First-principles data

- decomposition of surface-bound IrF6 to surface-bound IrF5 and F on Ir(211) with 6.4 coadsorbed CH3 per nm², 1.09 nm² surface supercell: harmonic transition-state theory on r2SCAN+rVV10//rev-vdW-DF2 (remark: the same calculation in rev-vdW-DF2 missed its lab check on clean surfaces' barriers; may be too fast, as any rise to the separated fragments isn't counted) log10 of the forward rate constant in s⁻¹ at 200 °C 9.9, log10 of the forward rate constant in s⁻¹ at 300 °C 10.4, log10 of the forward rate constant in s⁻¹ at 400 °C 10.7, log10 of the probability of reaction per impinging gas molecule at 300 °C, provided the layer does not block it 0.0
- Si(CH3)(CHCH2)* → SiCHCH2* + CH3* on the Al/Cu-terminated η2-CuAl(001) surface, indexed with b < c < a: harmonic transition-state theory on optB88-vdW//rev-vdW-DF2 (remark: the same calculation in rev-vdW-DF2 missed its lab check on barriers) log10 of the forward rate constant in s⁻¹ at 200 °C 1.8, log10 of the forward rate constant in s⁻¹ at 300 °C 3.7, log10 of the forward rate constant in s⁻¹ at 400 °C 5.1, 300 °C reverse rate constant per site at unit coverages, log10(k/s⁻¹) 5.0
- the reaction AlH2(acac)* → AlH(acac)* + H* on Al-terminated Ni2Al3(10-11), acac: acetylacetonate: harmonic transition-state theory on RPBE//rev-vdW-DF2 (remark: a bond is so stretched that an adsorbate may be little more than its pieces) log10 of the forward rate constant in s⁻¹ at 200 °C 8.9, log10 of the forward rate constant in s⁻¹ at 300 °C 9.7, log10 of the forward rate constant in s⁻¹ at 400 °C 10.3
- reaction HMe-amd* → Me-amd* + H* on Co(0001), HMe-amd: N,N'-dimethylacetamidine, Me-amd: N,N'-dimethylacetamidinate: harmonic transition-state theory on RPBE//rev-vdW-DF2 (remark: the reactant is unbound in this method, so this means little) log10 of the forward rate constant in s⁻¹ at 200 °C 12.8, log10 of the forward rate constant in s⁻¹ at 300 °C 13.1, log10 of the forward rate constant in s⁻¹ at 400 °C 13.1
- decomposition of surface-bound CH3CH2OH to surface-bound CH3CHOH and H on Ru(0001) with 9.8 coadsorbed O atoms per nm², 1.02 nm² surface supercell: harmonic transition-state theory on r2SCAN+rVV10//rev-vdW-DF2 (remark: the same calculation in rev-vdW-DF2 missed its lab check on clean surfaces' barriers; the barrier may be too high, as the path starts above the reactants' lowest state) log10 of the forward rate constant in s⁻¹ at 200 °C 1.1, log10 of the forward rate constant in s⁻¹ at 300 °C 3.2, log10 of the forward rate constant in s⁻¹ at 400 °C 4.7, 300 °C reverse rate constant per site at unit coverages, log10(k/s⁻¹) 9.6
- reaction H2* + O* → OH* + H* on Al/Ru-terminated RuAl(110): harmonic transition-state theory on optB88-vdW//rev-vdW-DF2 (remark: the same calculation in rev-vdW-DF2 missed its lab check on barriers; DFT didn't follow the whole path) log10 of the site-normalized forward rate constant in s⁻¹ at unit coverages, 200 °C -1.0, log10 of the site-normalized forward rate constant in s⁻¹ at unit coverages, 300 °C 1.4, log10 of the site-normalized forward rate constant in s⁻¹ at unit coverages, 400 °C 3.1, 300 °C reverse rate constant per site at unit coverages, log10(k/s⁻¹) 2.9
- the reaction Rh(acac)(cod)* + O* → Rh(acac)* + cyclo[CH(O)CH2CH2CHCHCH2CH2CH]* on Rh(100), acac: acetylacetonate, cod: 1,5-cyclooctadiene: harmonic transition-state theory on rev-vdW-DF2 (remark: this method missed its lab check on barriers; close to its periodic image, so may depend on the cell's size; only an estimate, as no saddle converged) log10 of the site-normalized forward rate constant in s⁻¹ at unit coverages, 200 °C -10.6, log10 of the site-normalized forward rate constant in s⁻¹ at unit coverages, 300 °C -6.5, log10 of the site-normalized forward rate constant in s⁻¹ at unit coverages, 400 °C -3.6, 300 °C reverse rate constant per site at unit coverages, log10(k/s⁻¹) -3.0
- C2H5* → C2H4* + H* step on the (101) face of Al/Cu-terminated θ-CuAl2: harmonic transition-state theory on rev-vdW-DF2 (remark: this method missed its lab check on barriers) log10 of the forward rate constant in s⁻¹ at 200 °C -0.5, log10 of the forward rate constant in s⁻¹ at 300 °C 1.8, log10 of the forward rate constant in s⁻¹ at 400 °C 3.4, 300 °C reverse rate constant per site at unit coverages, log10(k/s⁻¹) 7.1
- the reaction HCOOH* → HCOO* + H* on Mo(110) precovered with 6.2 O per nm², 1.12 nm² cell: harmonic transition-state theory on optB88-vdW//rev-vdW-DF2 (remark: the same calculation in rev-vdW-DF2 missed its lab check on clean surfaces' barriers; the barrier may be too high, as the path starts above the reactants' lowest state) log10 of the forward rate constant in s⁻¹ at 200 °C 9.7, log10 of the forward rate constant in s⁻¹ at 300 °C 10.6, log10 of the forward rate constant in s⁻¹ at 400 °C 11.2
- the reaction SiH3Cl* → SiH2Cl* + H* on Si-terminated tetragonal MoSi2(112) precovered with 9.7 CO per nm², 1.24 nm² cell: harmonic transition-state theory on RPBE//rev-vdW-DF2 (remark: the surface itself rearranges; the layer rearranges into a lower form than its reference; an adsorbed state may be short-lived; the layer has a lower arrangement that the search missed; counts from the reactant's rearranged layer; the top may be too high, as its layer is in a higher form than the reactant's; may include a further rebuilding of the surface; the reactant is unbound in this method, so this means little) log10 of the forward rate constant in s⁻¹ at 200 °C -8.5, log10 of the forward rate constant in s⁻¹ at 300 °C -4.9, log10 of the forward rate constant in s⁻¹ at 400 °C -2.4
- the reaction Hf(NH2)F4* → Hf(NH)F4* + H* on Hf/N-terminated HfN(100): harmonic transition-state theory on optB88-vdW//rev-vdW-DF2 (remark: the same calculation in rev-vdW-DF2 missed its lab check on barriers) log10 of the forward rate constant in s⁻¹ at 200 °C -0.1, log10 of the forward rate constant in s⁻¹ at 300 °C 2.1, log10 of the forward rate constant in s⁻¹ at 400 °C 3.6, 300 °C reverse rate constant per site at unit coverages, log10(k/s⁻¹) -3.4
- decomposition of surface-bound CH2OH to surface-bound CH2 and OH on aluminum-terminated NiAl(100): harmonic transition-state theory on r2SCAN+rVV10//rev-vdW-DF2 (remark: the same calculation in rev-vdW-DF2 missed its lab check on barriers) log10 of the forward rate constant in s⁻¹ at 200 °C 7.9, log10 of the forward rate constant in s⁻¹ at 300 °C 8.9, log10 of the forward rate constant in s⁻¹ at 400 °C 9.6, 300 °C reverse rate constant per site at unit coverages, log10(k/s⁻¹) -8.1